Computed values

compound & symmetry & case & theory & remark & result \\
\hline
Mo$_{2}$S$_{3}$Se & P3m1, no. 156 & S$_{Mo}^{×}$ center (next to 6 S), 24-atom cell & hybrid DFT (HSE06) & doubtful: the moment doesn't fit the electron count, so bands are partly filled on this k-mesh & calculated gap between the highest occupied and lowest unoccupied levels 0.000 eV; net μ$_{spin}$ per cell 1.5 μ_B; largest local spin magnetic moment μ$_{spin}$ 0.276 μ_B \\
chalcopyrite copper gallium telluride & - & Te$_{Cu}^{×}$ center, 32-atom cell & RPBE & - & calculated gap between the highest occupied and lowest unoccupied levels 0.000 eV \\
Bi5Sb3 & R3m & As substituting for Sb, 1 in 12 & PBE+D3(BJ) & - & calculated gap between the highest occupied and lowest unoccupied levels 0.000 eV \\
InGaPAs & Cm, no. 8 & P$_{i}^{×}$ center, 36-atom cell & DFT (PBE) & - & calculated gap between the highest occupied and lowest unoccupied levels 0.030 eV \\
trigonal Te & P3121 & neutral Te vacancy, 27-atom cell & SCAN & - & calculated gap between the highest occupied and lowest unoccupied levels 0.000 eV \\
CdHgTe$_{2}$ & R3m, no. 160 & In$_{Cd}$ center, 25% In & DFT (r2SCAN) & - & calculated gap between the highest occupied and lowest unoccupied levels 0.000 eV \\
Sn$_{4}$GeSeTe$_{4}$ & Cm, no. 8 & Ge$_{Te}^{×}$ center (site 3 of 4), 30-atom cell & DFT (PBEsol) & - & calculated gap between the highest occupied and lowest unoccupied levels 0.000 eV; calculated width of the largest electronic gap close to E$_{F}$ 0.248 eV \\
TaNb3N4 & Pmm2 & - & revPBE & - & calculated gap between the highest occupied and lowest unoccupied levels 0.000 eV \\
Cs$_{4}$LiFeBr$_{8}$ & P4/mmm, no. 123 & V$_{Cs}^{×}$ center, 28-atom cell & PBE0 & - & calculated gap between the highest occupied and lowest unoccupied levels 1.133 eV; largest local spin magnetic moment μ$_{spin}$ 3.062 μ_B \\
TaSe$_{2}$ (tantalum diselenide) & - & As$_{Se}$ center in a sheet, 1 in 24 & DFT (r2SCAN) & - & calculated gap between the highest occupied and lowest unoccupied levels 0.000 eV \\
In2Al2N3As & Pm & - & DFT (PBEsol) & - & calculated gap between the highest occupied and lowest unoccupied levels 0.000 eV; calculated width of the largest electronic gap close to E$_{F}$ 0.309 eV \\
HgSnCO & R3m, no. 160 & V$_{C}^{×}$ center, 64-atom cell & DFT (PBE) & - & calculated gap between the highest occupied and lowest unoccupied levels 0.149 eV \\